First-principles data

We ran HSE06 hybrid DFT on hexagonal K2LiCuTe2 (#187) and found that its computed energy gap is 1.91 eV.

We ran HSE06 hybrid DFT on alpha-LiErO2 (remark: 4f levels left out) and found that its computed energy gap is 6.03 eV.